DFT results

Hf2Ge (space group I4/mcm, #140)
functional: anisotropic Eliashberg theory in r2SCAN
anisotropic Eliashberg T_c (r2SCAN): 0.0 K

Th3BaAs4 (space group P63/mmc, #194)
functional: anisotropic Eliashberg theory in r2SCAN
anisotropic Eliashberg T_c (r2SCAN): 0.0 K

rock-salt LaO (space group Fm-3m)
functional: anisotropic Eliashberg theory in r2SCAN
anisotropic Eliashberg T_c (r2SCAN): 12.6 K

AlTcHf2 (space group Fm-3m, #225)
functional: anisotropic Eliashberg theory in r2SCAN
anisotropic Eliashberg T_c (r2SCAN): 0.0 K

GaPr3Ge3 (space group Imm2, #44)
functional: anisotropic Eliashberg theory in r2SCAN
anisotropic Eliashberg T_c (r2SCAN): 0.3 K